Rb2In2PbSn [P4mm, no. 99], +3.6% [001]/[110] shear strain
functional: OFR2
calculated energy band gap: 0.00 eV

hcp Cd [P63/mmc], -2.25% uniaxial strain along [11-20], other dimensions held
functional: MACE-MPA-0 (machine-learned potential)
remark: without LO-TO splitting
highest Γ-point phonon frequency: 88 cm^-1

Ca3AlO [Pm-3m, no. 221], ε_[110] = +0.5%, uniaxial
functional: HSE06
remark: doubtful: the k-mesh, or the interpolation on it, may be too coarse
ΔE vs. the undeformed cell: 0.190 meV per atom
uniaxial tensile stress (negative in compression): 0.532 GPa

Nb2V3Al [R-3m], +2.4% biaxial strain in the (11-20) plane
functional: r2SCAN+SOC
DOS near E_F (about ±0.2 eV): 0.994 states/eV per atom
ΔE vs. the undeformed cell: 13.04 meV per atom
mean in-plane normal stress in the tension-positive convention: 5.550 GPa